Q: What does PBEsol give for Cu4NiPt3Sc4Sn4 (P-43m) ((001)-plane biaxial strain: +2%) (remark: doubtful)?
A: The energy relative to the unstrained cell is 0.865 meV/atom.

Q: What does PET-OMAD-S (machine-learned potential) give for Hg2Sb2Zn (P3m1) ((0001)-plane biaxial strain: -0.5%)?
A: The energy relative to the unstrained cell is 0.245 meV/atom and the mean in-plane stress, positive in tension is -0.313 GPa.